Calculated properties

[HSE] MgZnBeF6 (Pna21): total magnetic moment per atom = 0.00 Bohr magnetons per atom